CdTe (F-43m) at a substitutional Br doping level of 4.5×10²⁰ cm⁻³ (Te-site dopant fraction x = 3.12%) (periodic array of neutral dopants, at the undoped r2SCAN+rVV10 lattice, no spin-orbit coupling) was studied in LAK on r2SCAN geometries (remark: the same calculation in HSE06 missed its lab check), where its calculated change in the band gap (undoped host with as many electrons in jellium) equals -0.004 eV.